Computed values

MgScTiCSn [Pmmm] by HSE03 → θD from the mean sound velocity 538.7 K